| Compound | Space group | Case | Method | Remark | Result |
|---|---|---|---|---|---|
| Ag2HgSiTe4 | I-42m | - | r2SCAN+rVV10 | - | lattice thermal conductivity in its best direction at 300 K by the Boltzmann equation in r2SCAN 0.48 W/(m K) |
| Rb2SiP2 | Ibam | - | r2SCAN+rVV10 | - | lattice thermal conductivity in its best direction at 300 K by the Boltzmann equation in r2SCAN 4.88 W/(m K) |
| ZrVCl6 | P-31c | temperature: 300 | r2SCAN+D3 | without scattering by spins | lattice thermal conductivity in its best direction at 300 K by the Boltzmann equation in r2SCAN 3.05 W/(m K); mean lattice thermal conductivity with one isotope of each element at 300 K by the Boltzmann equation in r2SCAN 2.29 W/(m K); lattice thermal conductivity along a at 300 K by the Boltzmann equation in r2SCAN 3.05 W/(m K); lattice thermal conductivity along b at 300 K by the Boltzmann equation in r2SCAN 3.05 W/(m K); lattice thermal conductivity along c at 300 K by the Boltzmann equation in r2SCAN 0.70 W/(m K) |
| TlBS2 | R-3m | - | r2SCAN+rVV10 | - | lattice thermal conductivity in its best direction at 300 K by the Boltzmann equation in r2SCAN 1.36 W/(m K) |
| δ′-SrSiO3 | P21/c | - | DFT (r2SCAN) | - | lattice thermal conductivity in its best direction at 300 K by the Boltzmann equation in r2SCAN 2.41 W/(m K) |
| Ca3(BO3)P | P63/mmc | - | r2SCAN+rVV10 | - | lattice thermal conductivity in its best direction at 300 K by the Boltzmann equation in r2SCAN 4.10 W/(m K) |
| Sr3Ge2P4 | P21/c | - | r2SCAN+rVV10 | - | lattice thermal conductivity in its best direction at 300 K by the Boltzmann equation in r2SCAN 5.20 W/(m K) |
| In2GeS | I-42d | - | DFT (r2SCAN) | - | lattice thermal conductivity in its best direction at 300 K by the Boltzmann equation in r2SCAN 8.14 W/(m K) |
| ordered InSb0.25P0.75 | P-43m | - | r2SCAN+rVV10 | - | lattice thermal conductivity in its best direction at 300 K by the Boltzmann equation in r2SCAN 18.62 W/(m K) |
| AlSiP | R3m | - | DFT (r2SCAN) | - | lattice thermal conductivity in its best direction at 300 K by the Boltzmann equation in r2SCAN 89.95 W/(m K); mean lattice thermal conductivity with one isotope of each element at 300 K by the Boltzmann equation in r2SCAN 84.19 W/(m K); share of the heat-carrying phonons' scattering that is by four-phonon collisions at 300 K by the Boltzmann equation in r2SCAN 7.4 %; free path beyond which half of the heat is carried at 300 K by the Boltzmann equation in r2SCAN 224.1 nm; lattice thermal conductivity along a at 300 K by the Boltzmann equation in r2SCAN 89.95 W/(m K); lattice thermal conductivity along b at 300 K by the Boltzmann equation in r2SCAN 89.95 W/(m K) |
| RbPt2Se3 | R-3m | - | DFT (r2SCAN) | - | lattice thermal conductivity in its best direction at 300 K by the Boltzmann equation in r2SCAN 3.24 W/(m K) |
| ScSe2 | C2/m | - | DFT (r2SCAN) | - | lattice thermal conductivity in its best direction at 300 K by the Boltzmann equation in r2SCAN 7.65 W/(m K); share of the lattice thermal conductivity in r2SCAN at 300 K that is left in grains of 50 nm 58.1 % |
| GaN (gallium(III) nitride) | - | - | DFT (r2SCAN) | - | lattice thermal conductivity in its best direction at 300 K by the Boltzmann equation in r2SCAN 232.45 W/(m K) |
| Ca4Bi2O9 | P-3c1 | - | DFT (r2SCAN) | - | lattice thermal conductivity in its best direction at 300 K by the Boltzmann equation in r2SCAN 6.07 W/(m K) |
| Cd2Zn2Te3Se | C2 | - | r2SCAN+rVV10 | - | lattice thermal conductivity in its best direction at 300 K by the Boltzmann equation in r2SCAN 4.76 W/(m K) |
| AgAlTe2 | I-42d | temperature: 300 | r2SCAN+rVV10 | - | lattice thermal conductivity in its best direction at 300 K by the Boltzmann equation in r2SCAN 1.55 W/(m K); mean lattice thermal conductivity with one isotope of each element at 300 K by the Boltzmann equation in r2SCAN 1.51 W/(m K); share of the heat-carrying phonons' scattering that is by four-phonon collisions at 300 K by the Boltzmann equation in r2SCAN 26.4 %; free path beyond which half of the heat is carried at 300 K by the Boltzmann equation in r2SCAN 48.6 nm; lattice thermal conductivity along a at 300 K by the Boltzmann equation in r2SCAN 1.55 W/(m K); lattice thermal conductivity along b at 300 K by the Boltzmann equation in r2SCAN 1.55 W/(m K) |
| SbO(PO4) | C2/c | - | DFT (r2SCAN) | - | lattice thermal conductivity in its best direction at 300 K by the Boltzmann equation in r2SCAN 8.98 W/(m K) |
| Co4Ga3Ge | R3 | temperature: 300 | DFT (r2SCAN) | without scattering by electrons or spins; metallic, and in good metals electrons carry most of the heat; the lattice part leaves out scattering by electrons, so may be too high | lattice thermal conductivity in its best direction at 300 K by the Boltzmann equation in r2SCAN 3.36 W/(m K); mean lattice thermal conductivity with one isotope of each element at 300 K by the Boltzmann equation in r2SCAN 3.21 W/(m K); lattice thermal conductivity along a at 300 K by the Boltzmann equation in r2SCAN 3.10 W/(m K); lattice thermal conductivity along b at 300 K by the Boltzmann equation in r2SCAN 3.10 W/(m K); lattice thermal conductivity along c at 300 K by the Boltzmann equation in r2SCAN 3.36 W/(m K) |
| Cs2NaGaF6 | R-3m | - | DFT (r2SCAN) | - | lattice thermal conductivity in its best direction at 300 K by the Boltzmann equation in r2SCAN 1.24 W/(m K) |
| CaAs2P | P-1 | temperature: 300 | r2SCAN+rVV10 | without scattering by electrons | lattice thermal conductivity in its best direction at 300 K by the Boltzmann equation in r2SCAN 4.75 W/(m K); mean lattice thermal conductivity with one isotope of each element at 300 K by the Boltzmann equation in r2SCAN 3.14 W/(m K); lattice thermal conductivity along a at 300 K by the Boltzmann equation in r2SCAN 2.29 W/(m K); lattice thermal conductivity along b at 300 K by the Boltzmann equation in r2SCAN 2.63 W/(m K); lattice thermal conductivity along c at 300 K by the Boltzmann equation in r2SCAN 4.73 W/(m K) |
| TlGaO2 | Ima2 | - | DFT (r2SCAN) | - | lattice thermal conductivity in its best direction at 300 K by the Boltzmann equation in r2SCAN 1.71 W/(m K) |
| ordered ZnTe0.8S0.2 | R3m | - | DFT (r2SCAN) | - | lattice thermal conductivity in its best direction at 300 K by the Boltzmann equation in r2SCAN 6.10 W/(m K) |
| wolframite indium niobate | - | - | DFT (r2SCAN) | - | lattice thermal conductivity in its best direction at 300 K by the Boltzmann equation in r2SCAN 12.36 W/(m K) |
| Sr(N3)2 | Fddd | - | DFT (r2SCAN) | - | lattice thermal conductivity in its best direction at 300 K by the Boltzmann equation in r2SCAN 1.76 W/(m K) |